Simulation summary

[TPSS] GeSi2N4 (P2_1/m): calculated band-gap energy = 3.79 eV
[DFT (PBEsol)] CdIn4As4Se (R3m): calculated band-gap energy = 0.00 eV
[vdW-DF-cx+U] ErAu2In (Fm-3m): calculated band-gap energy = 0.00 eV
[hybrid DFT (HSE06)] (010) LaYPt2 surface (Amm2), t_film = 11.5 Å: calculated band-gap energy = 0.00 eV
[HISS] SrRh2Zn, (11-20) film, about 11 Å thick (on the ordered crystal's own axes), with Co for the outermost Rh: calculated band-gap energy = 0.00 eV
[HISS] double perovskite Ca2AlNbO6: calculated band-gap energy = 5.96 eV
[HISS] Y2Pt4InAl, (10-10)-oriented slab, thickness ~8 Å, Co replacing the outermost Pt atoms: calculated band-gap energy = 0.00 eV
[DFT (PBEsol)] Ta2W5 (R-3m): calculated band-gap energy = 0.00 eV
[AM05] (11-20) ScIn2N3 surface (P3m1), t_film = 7.0 Å: calculated band-gap energy = 1.00 eV
[DFT (LDA)] (100) Zr4N3 surface (I4/mmm), t_film = 6.8 Å: calculated band-gap energy = 0.00 eV
[hybrid DFT (HSE06)] Ta2Si (Pnma), (100) surface, 10.1 Å film: calculated band-gap energy = 0.00 eV; vs measured: bulk Ta2Si (I4/mcm): band gap = 0 eV (metallic, no gap)
[rSCAN] InAl3P2Sb2 (Cm): calculated band-gap energy = 0.61 eV
[PBEsol+D3] Ag3Sn, (0001)-oriented slab, thickness ~7 Å, Bi replacing the outermost Sn atoms: calculated band-gap energy = 0.00 eV
[HSEsol] BiPO4 (Cmcm): calculated band-gap energy = 5.12 eV; vs measured: BiPO4 (phase not stated): band gap = 3.85 eV
[DFT (PBEsol)] Sn4Se3S2 (Cm): calculated band-gap energy = 0.00 eV
[HSE12s] (001) GdScO3 surface (P2_1/m), t_film = 12.0 Å: calculated band-gap energy = 5.02 eV
[HSEsol] Nb5W (C2/m): calculated band-gap energy = 0.00 eV
[rev-vdW-DF2] alpha-HGaO2 (Pnma): calculated band-gap energy = 3.62 eV; vs measured: HGaO2 (α, orthorhombic, Pnma): optical gap = 5.27 eV (direct allowed, sol-gel film on quartz annealed at 300 C, UV-VIS absorption)
[LAK] (11-20) LiMgH3 surface (R-3), t_film = 9.9 Å: calculated band-gap energy = 3.92 eV
[BEEF-vdW] (101) MgZr5Zn4 surface (P4/mmm), t_film = 13.0 Å: calculated band-gap energy = 0.00 eV
[DFT (PBEsol)] (010) In2Ga3N3As2 surface (Cm), t_film = 3.6 Å: calculated band-gap energy = 1.69 eV
[hybrid DFT (HSE06)] AgCdHgBSe4 (I-4): calculated band-gap energy = 0.71 eV
[HISS+SOC] CdZn4S2Te3 (R3m): calculated band-gap energy = 1.36 eV
[DFT (LDA)] Hf2SnSe6 (P-31m): calculated band-gap energy = 0.00 eV
[HSEsol] (001) YCu3P2 surface (C2/m), t_film = 19.0 Å: calculated band-gap energy = 0.00 eV
[rVV10] ZrSeTe (P63mc), sheet, 1 layer: calculated band-gap energy = 0.00 eV
[hybrid DFT (HSE06)] BaSe2S (P-421m), (100) surface, 10.6 Å film: calculated band-gap energy = 2.01 eV
[DFT (r2SCAN)] Hf2NbTe6 (C2/m), freestanding sheet, 2L: calculated band-gap energy = 0.00 eV
[hybrid DFT (HSE06)] (110) Ti2CoCu surface (Fm-3m), t_film = 8.4 Å: calculated band-gap energy = 0.00 eV
[DD-RSH-CAM] HgZn2SSe2 (P1): calculated band-gap energy = 1.77 eV
[MS1] TaIr3 (R-3m), (0001) surface, 17.8 Å film: calculated band-gap energy = 0.00 eV
[DD-RSH-CAM] LuS2 (C2/m): calculated band-gap energy = 3.25 eV